Computed values

When S on Si's site next to a vacancy of Si in diamond cubic Si (Fd-3m) (in its lowest form at each charge) is calculated with HSE06 (remark: the spin is unsure; it may have changed its form), the charge transition level ε(+1/0) relative to the VBM at -2% biaxial strain in the (001) plane, most favorable defect orientation is 0.396 eV and the defect level E(+1/0) − Ev in the most stable orientation, uniaxially stressed along [110] to -1% strain is 0.479 eV. We ran LAK on r²SCAN geometries on a Ga atom (bonded to 4 O; 3.76 Å from the defect) at an O vacancy holding one H (charge -1; as H on metal; the missing O was bonded to 2 In and 1 Ga; nearest metals In at 1.9 Å, Ga at 1.9 Å, In at 2.4 Å, Zn at 2.6 Å and Zn at 3.3 Å) in amorphous mixed oxide of indium, gallium and zinc in the atomic proportions 2:1:3 (remark: such values missed their lab check; a learned potential made the glass; it may ionize in a larger cell; metals trap two of the electrons, and in HSE06 such forms are almost never as stable as charge +1) and found that its ⁷¹Ga C_Q is 18.2 MHz. We ran r²SCAN+rVV10//rev-vdW-DF2 on the reaction CH2CH(CH2)NC(CH3)NC(CH2)CH2* → CH3CNCH(CH2)CH2* + CH2C(CH2)N* on Al-terminated NiAl(100) (remark: not checked against measurements) and found that its energy of reaction with all species adsorbed separately is -0.77 eV. When a C atom (in C2H5; bonded to 2 H and C, and to Ge of the surface) of the adsorbed product of the step Ge-H* + ZnEt2 → Ge-Et* + ZnHEt on Ge(100)-(2×1), with one H on each dimer atom (coverage 0.78 per nm²) is calculated with PBEsol ΔSCF on r²SCAN+rVV10 geometries (remark: the product may have lower forms), the BE(C 1s) relative to E_vac of the surface prior to adsorption (single-line experimental calibration) is 288.78 eV. When Cd-doped wurtzite ZnO with Cd on 25% of cation sites ((0001) film with εxx = εyy = -2% in the film plane, one Zn₃₆Cd₁₂O₄₈ SQS supercell, all dipoles reversed together via the layered hexagonal structure) is calculated with r²SCAN+rVV10, the average volume per cation in the transition-state structure is 21.20 Å^3, the axial ratio c/a of the saddle-point configuration is 1.422 and the computed energy gap (at the transition state) is 0.69 eV. We ran DD-r²SCAN on Ag on Zn's site in zinc-blende ZnS (F-43m) (in its lowest form at each charge) (remark: not checked against measurements) and found that its P_min (q = 0), lowest principal value of the elastic dipole tensor Pij (P > 0 for expansion) is 0.6 eV, its intermediate eigenvalue of the elastic dipole tensor in charge state 0 (positive for lattice expansion) is 4.5 eV and its largest eigenvalue of the defect force-dipole tensor at charge 0 (positive when the defect expands the lattice) is 4.5 eV. When 2H-MoSe₂ (P63/mmc) substitutionally doped with rhenium to 6.7×10²⁰ cm⁻³ (4.17% of the molybdenum sites) (bulk layered structure, periodically repeated neutral impurities, r2SCAN+rVV10 lattice of the pure host, spin-orbit coupling not included) is calculated with TASK on r²SCAN+rVV10 geometries (remark: the same calculation in HSE06 missed its lab check; the sampled k-points may miss some valleys), the electron effective mass from the plasma frequency (undoped host in jellium, same n) is 0.746 m₀ and the intraband plasma frequency of the pure host at equal electron doping with a homogeneous neutralizing background is 1.12 eV. When W on Ga's site near the interface of amorphous Al2O3 on β-Ga2O3(-201) (distance into β-Ga₂O₃ from interface 1: 7.0 Å) is calculated with r²SCAN (remark: one site in one model), the ε(+3/+2) above the β-Ga₂O₃ valence band maximum is 1.20 eV and the ε(+2/+1) above the β-Ga₂O₃ valence band maximum is 2.27 eV. We ran HISS on the complex formed by a missing C atom and P replacing C (VC–PC) in 4H-SiC (both defect sites at hexagonal (h) C positions, net magnetization 1 μB in charge state 0 and 0 μB in charge state -1) (remark: one charge is never the lowest (negative U); this method missed its lab check) and found that its (0/-) thermodynamic transition level above the valence band edge is 2.50 eV and its (0/-) thermodynamic transition level below the conduction band edge is 1.19 eV. We ran LAK on r²SCAN+rVV10 geometries on 2H-WSe₂ (P63/mmc) substitutionally doped with osmium to 6.7×10²⁰ cm⁻³ (4.17% of the tungsten sites) (layered bulk, q = 0 dopants in a periodic supercell, cell fixed at the host r2SCAN+rVV10 lattice, dopant site mm2, spin-orbit coupling not included) (remark: not checked against measurements) and found that its Ec(0.25 of K→H) − E_CBM in the undoped host is 0.262 eV, its Δ(E_valley − E_CBM) on doping for the conduction valley at fraction 0.25 from K toward H is 0.032 eV, its depth of the valence valley at K below the valence band edge in the undoped host is 0.222 eV and its change on doping in the depth of the valence valley at K below the valence band edge is -0.036 eV. We ran HSE06 on Be on Ga's site next to Ge on Ga's site in β-Ga2O3 (C2/m) (charge +1, spin 1/2, on the Ga site with 4 O at a mean 1.84 Å and the Ga site with 4 O at a mean 1.84 Å, about C1 symmetry, nucleus: Ga with 6 O at 1.91 to 2.12 Å, 2.12 Å from the atom with the most spin) and found that its CQ(⁶⁹Ga) is 23.6 MHz, its asymmetry parameter η is 0.19, its spin density integrated over the atom's Voronoi cell is -0.006 electrons, its local s-channel spin population (PAW-sphere projection) is -0.003 electrons, its spin-up minus spin-down p occupation in the atom's PAW sphere is -0.005 electrons and its integrated d spin density inside the atomic PAW sphere is -0.001 electrons. When the gas-phase dissociative electron attachment e⁻ + GaCl2(iPr-amd) → GaCl2⁻ + iPr-amd (iPr-amd: N,N'-diisopropylacetamidinato) is calculated with r²SCAN-D4//ωB97X-D3(BJ) (remark: not checked against measurements), the 0 K thermochemical threshold energy is 1.12 eV.